Calculated properties

According to scalar-relativistic r2SCAN, an isolated pair of neutral Ta and Hg atoms (lowest electronic state found, spin-unrestricted) has a total spin squared ⟨S²⟩ at an interatomic distance of 1.6 Å of 8.76, a total spin squared ⟨S²⟩ at an interatomic distance of 1.8 Å of 8.76, a total spin squared ⟨S²⟩ at an interatomic distance of 2 Å of 8.76, a total spin squared ⟨S²⟩ at an interatomic distance of 2.2 Å of 8.76, a total spin squared ⟨S²⟩ at an interatomic distance of 2.4 Å of 8.76 and a total spin squared ⟨S²⟩ at an interatomic distance of 2.6 Å of 8.76.